{"formula": "Sr2HfPbSe6 (strontium hafnium lead selenide)", "sg": "P4mm", "xc": "r2SCAN meta-GGA", "mean atomic volume [Å³ per atom]": 31}
{"formula": "Nb-W-Mo compound Nb3W2Mo4", "sg": "P-3m1", "xc": "optB86b-vdW", "remark": "doubtful", "electronic density of states near the Fermi level (within about 0.2 eV) [states/eV per atom]": 0.533}